{"compound": "EuDyCuS3", "space_group": "Pnma", "method": "r2SCAN+rVV10", "remark": "4f levels left out", "calculated electronic band gap [eV]": 0.14}
{"compound": "Mg2CdZn2Se5", "space_group": "Cmc21", "method": "r2SCAN+rVV10", "calculated electronic band gap [eV]": 2.27}